First-principles data

* one Mn atom adsorbed on the Mo(110) slab with an applied equibiaxial tensile strain of 1.5%: r2SCAN+rVV10 adatom–Mo bond length (shortest) at the lowest-barrier diffusion transition state 2.58 Å, adatom z coordinate at the saddle point of the easiest hop, with the clean surface's topmost atom at z = 0 2.11 Å, Bader charge at the transition state for the most favourable hop 0.25 e, adatom spin moment magnitude (Hirshfeld) at the lowest-barrier hopping saddle point 4.45 μB